First-principles data

r²SCAN+rVV10 predicts that a (111) slab of tetragonal LaSe₂ (lanthanum diselenide) [P4/nmm] (La-terminated, with Se beneath) has an isotropic part of the surface stress tensor (positive for tension) of 1.5 N/m. r2SCAN meta-GGA predicts that a (101) slab of tetragonal terbium silver silicide TbAg₂Si₂ [I4/mmm] (terminated by half a plane of Tb, with Ag beneath) has an isotropic part of the surface stress tensor (positive for tension) of 0.2 N/m. r2SCAN meta-GGA predicts that a (010) slab of monoclinic Ag₃O₄ (silver(II,III) oxide) [P2₁/c] (O-terminated, with Ag and O beneath) has an isotropic part of the surface stress tensor (positive for tension) of 1.2 N/m. r2SCAN meta-GGA gives a (20-1) slab of monoclinic tantalum vanadium carbide Ta₂VC₂ [C2/m] (Ta₂C₂-terminated, with V beneath) an isotropic part of the surface stress tensor (positive for tension) of 4.2 N/m. r²SCAN+rVV10 gives a (100) slab of monoclinic BiSb₃S₆ [P2₁/m] (Sb-terminated, with 2 S, Sb and S beneath) an isotropic part of the surface stress tensor (positive for tension) of 0.6 N/m. r²SCAN+rVV10 gives a (01-1) slab of triclinic C₂₀H₃₂CdN₄O₆S₂ [P-1] (terminated by H (out of C₂O₂NH₂), with H, 2 H (out of NH₂), C₂H (out of C₃H₃), CH₂ (out of C₃H₃), N (out of NH₂), 3 H, H, H, C₂O₂NH (out of C₂O₂NH₂) and C₂OH₂ beneath) an isotropic part of the surface stress tensor (positive for tension) of 0.0 N/m. r2SCAN meta-GGA gives a (0001) slab of trigonal strontium magnesium hydride Sr₂MgH₆ [P-3m1] (Sr-terminated, with 3 H beneath) an isotropic part of the surface stress tensor (positive for tension) of 0.3 N/m. r2SCAN meta-GGA gives the (010) surface of Zr3ZnO [Cmcm] (ending in half a plane of O over Zr) an isotropic part of the surface stress tensor (positive for tension) of 1.4 N/m.